Simulation summary

GAM run on trigonal Ag₅Cu₄ in P-3m1 finished: density of states N(E) averaged over approximately EF ± 0.2 eV = 0.268 states/eV per atom